With r2SCAN+rVV10, we obtain for the CaTe (100)/HfSiO4 (110) interface a work of separation per unit area of 0.498 J/m^2, a shortest interfacial contact distance of 2.42 Å and a dipole potential step across the interface of -0.0414 eV.